First-principles data

## rhombohedral Ba₂MgB₆O₁₂ (R-3), electron trapped by its own lattice distortion
DFT (r2SCAN) results
trapping energy: 1.02 eV
level below conduction band: 3.44 eV
distortion energy: 2.42 eV
hopping barrier: 1.02 eV

## WO3 (Pbcn), O vacancy, site 8d at 0.22 0.49 0.01, in the growth that favours it most
r2SCAN with HSE06 band edges results
remark: further charges may be stable
formation energy with Fermi level at valence band top (charge +2): -4.25 eV
formation energy with Fermi level at valence band top (charge +1): -1.39 eV
formation energy with Fermi level at valence band top (charge 0): 1.49 eV

## InSb2S4Cl (C2/m), Mn on In's site
r2SCAN+rVV10 with HSE06 band edges results
transition level above valence band (+1/0): 0.63 eV
transition level below conduction band (+1/0): 1.56 eV
transition level above valence band (0/-1): 0.93 eV
transition level below conduction band (0/-1): 1.27 eV

## m-zirconium(IV) oxide, lanthanum dopant on a zirconium site next to an yttrium dopant on a zirconium site
hybrid DFT (HSE06) results
remark: the host may rearrange around La_Zr–Y_Zr(+2); the host may rearrange around La_Zr–Y_Zr(+1)
transition level above valence band (+2/+1): 0.37 eV
transition level below conduction band (+2/+1): 4.84 eV

## monoclinic Ba₂CrO₄(010) surface (P2₁/c), terminated by half a layer of Ba₂O₂, with Ba, pattern: 1 of 2 that end so beneath
r2SCAN+U results
outer atoms move out from slab middle (Ba): -0.19 Å
outer atoms move out from slab middle (O): -0.12 Å

## monoclinic Ta₂NiP(100) surface (P2₁/m), NiP-terminated, with 2 Ta beneath
DFT (r2SCAN) results
work function: 4.43 eV

## tetragonal ordered Sr₀.₅Ca₀.₅MgF₄ (I-4), fluorine vacancy defect, site 8g at 0.18 0.75 0.83
r2SCAN with HSE06 band edges results
remark: From another starting structure this defect rearranged the whole cell, so a lower form exists, its energies are upper limits, and its levels may be wrong
zero phonon line (hole capture at charge 0): 7.61 eV
relaxation energy (hole capture at charge 0): 2.58 eV
mean phonon energy (hole capture at charge 0): 36 meV
lower bound on the Huang Rhys factor (hole capture at charge 0): 70.8
classical barrier to nonradiative capture (hole capture at charge 0): 2.45 eV
emission peak if radiative (hole capture at charge 0): 5.03 eV

## cubic Ni₂₀AlB₁₄(100) surface (Fm-3m), B-terminated, with 4 B beneath
DFT (r2SCAN) results
surface energy: 1.90 J/m²

## triclinic ZnGa₃ON₃ (P1), silicon dopant on a gallium site, site 1a at 0.16 0.83 0.75, in equilibrium with the phases into which the crystal would decompose
r2SCAN with HSE06 band edges results
remark: further charges may be stable
formation energy with Fermi level at valence band top (charge +1): -1.42 eV
formation energy with Fermi level at valence band top (charge 0): 1.16 eV

## monoclinic NaCaSiO₃(OH) (P2₁), fluorine dopant on an oxygen site, site 2a at 0.18 0.0 0.8, in the growth that favours it most
r2SCAN with HSE06 band edges results
formation energy with Fermi level at valence band top (charge +1): -1.59 eV
formation energy with Fermi level at valence band top (charge -1): 6.80 eV

## tetragonal ordered CuGa₀.₅Al₀.₅Se₂(101) surface (I-4), Se-terminated, with Al, Se and Ga beneath, from the bulk band edges
hybrid DFT (HSE06) results
ionization potential: 5.87 eV

## orthorhombic Fe₅Ga₃(110) surface (Cmmm), terminated by half a layer of FeGa, with FeGa and 2 Fe beneath
DFT (r2SCAN) results
work function: 4.50 eV

## tetragonal Ag₂GaBS₄ (I-4), silicon dopant on a gallium site
hybrid DFT (HSE06) results
transition level above valence band (+1/-1): 2.10 eV
transition level below conduction band (+1/-1): 0.72 eV

## orthorhombic V₆CrMn(100) surface (Amm2), V₃Cr-terminated, with V₃Mn beneath
DFT (r2SCAN) results
work function: 4.69 eV

## La2GaN3 (C2/c), self-trapped hole
DFT (r2SCAN) results
remark: no self-trapped carrier was found
trapping energy: 0.00 eV

## orthorhombic Rb₂Zn₃S₄(011) surface (Ibam), ZnS-terminated, with Rb beneath
DFT (r2SCAN) results
outer atoms move out from slab middle (Zn): -0.96 Å
outer atoms move out from slab middle (S): 0.01 Å

## cristobalite-type boron arsenate, arsenic on the boron site, in the growth that favours it most
r2SCAN with HSE06 band edges results
remark: further charges may be stable
formation energy with Fermi level at valence band top (charge +2): -3.93 eV
formation energy with Fermi level at valence band top (charge +1): -0.96 eV
formation energy with Fermi level at valence band top (charge 0): 2.10 eV

## tetragonal CaCu₂F₈(112) surface (I422), F-terminated, with 2 F beneath
DFT (r2SCAN) results
filled surface states above valence top: 0.58 eV
tensile surface stress averaged over directions: 0.1 N/m

## orthorhombic La₃VO₆(221) surface (Cmc2₁), O-terminated, with O and O beneath, from the bulk band edges
r2SCAN+U results
ionization potential: 3.21 eV

## orthorhombic Sb₃O₇F(100) surface (Cmmm), terminated by 2 O, with Sb₃O₃F beneath
DFT (r2SCAN) results
surface energy: 0.74 J/m²

## Mg6ZrO8 (Fm-3m), Mg vacancy, in the growth that favours it most
r2SCAN with HSE06 band edges results
remark: The perfect crystal gains by a distortion that a defect or a carrier set off in another calculation, so it is probably unstable at 0 K, and these numbers are for the undistorted form
formation energy with Fermi level in mid gap: -0.07 eV

## rhombohedral ordered Mg₀.₅Hg₀.₅O (R-3m), hydrogen in an interstitial position
DD-RSH-CAM results
remark: further charges may be stable
transition level above valence band (+1/0): 3.47 eV
transition level below conduction band (+1/0): 0.83 eV

## Cu2MoSe4 (I-42m)
r2SCAN+rVV10 results
exfoliation energy: 21.0 meV/Å²
exfoliation energy: 91 meV/atom
layer ionisation energy: 5.44 eV
layer electron affinity: 4.36 eV

## CaSn(BO3)2 (R-3), Be on B's site, in the growth that favours it most
r2SCAN with HSE06 band edges results
formation energy with Fermi level at valence band top (charge +2): 1.05 eV
formation energy with Fermi level at valence band top (charge 0): 2.00 eV
formation energy with Fermi level at valence band top (charge -1): 3.95 eV

## monoclinic Rb₂TeO₃ (rubidium tellurite) (C2/m), (110)-oriented surface, O-terminated, with Te, Rb and O beneath
DFT (r2SCAN) results
filled surface states above valence top: 0.30 eV
tensile surface stress averaged over directions: 0.0 N/m

## BaSi4O9 (P-6c2), Ba vacancy
hybrid DFT (HSE06) results
transition level above valence band (-1/-2): 0.97 eV
transition level below conduction band (-1/-2): 5.22 eV

## triclinic BaAg₂SnSeS₃ (P1), silver vacancy defect, site 1a at 0 0 0
r2SCAN+rVV10 with HSE06 band edges results
transition level above valence band (0/-1): 0.04 eV
transition level below conduction band (0/-1): 1.17 eV

## LuₓSc₁₋ₓVO₄ (x = 0.25) (I4₁/amd), randomly substituted solid solution
hybrid DFT (HSE06) results
calculated band gap: 4.23 eV

## Sn2(SO4)3 (P-1), N on O's site, site 2i at 0.31 0.77 0.03
r2SCAN+rVV10 with HSE06 band edges results
transition level above valence band (+1/0): 0.63 eV
transition level below conduction band (+1/0): 3.99 eV
transition level above valence band (0/-1): 1.33 eV
transition level below conduction band (0/-1): 3.29 eV

## clinoenstatite (magnesium metasilicate), silicon self-interstitial
r2SCAN with HSE06 band edges results
remark: further charges may be stable
transition level above valence band (+4/+2): 2.91 eV
transition level below conduction band (+4/+2): 3.81 eV
transition level above valence band (+2/0): 4.53 eV
transition level below conduction band (+2/0): 2.19 eV

## cubic Sc2O3 (Ia-3), Mg on Sc's site next to a vacancy of Sc
DFT (r2SCAN) results
binding energy (positive if they attract) (Mg_Sc(-1) + v_Sc(0) → Mg_Sc–v_Sc(-1)): 0.29 eV

## PbₓGe₁₋ₓTe (x = 0.743) (Fm-3m), randomly substituted solid solution
r2SCAN+rVV10 results
remark: The cell didn't keep the structure that is given, since the atoms of one kind of site moved 0.10 Å together, so its values are those of a distorted form
volume: 32.7 Å³ per atom